Calculated properties

ScZrF6 [Fm-3m]
functional: DFT (r2SCAN)
log moment slope with log volume: 0.12
hydrostatic bulk modulus: 93.4 GPa